DFT results

* calcium gallium sulfide (CaGa2S4) [Cccm], for T = 600 K: DFT-r2SCAN lattice thermal conductivity 1.6 W/(m K), isotopically pure lattice thermal conductivity 1.6 W/(m K), lattice thermal conductivity in 100 nm grains 1.3 W/(m K), lattice thermal diffusivity 0.86 mm²/s, isochoric heat capacity 1.82 MJ/(m³ K), heat capacity weighted anharmonic linewidth percent of frequency 5.3
* paulmooreite (Pb2As2O5): DFT-r2SCAN rms displacement along one axis at 298 K (Pb) 0.114 Å, rms displacement along one axis at 298 K (As) 0.105 Å, rms displacement along one axis at 298 K (O) 0.130 Å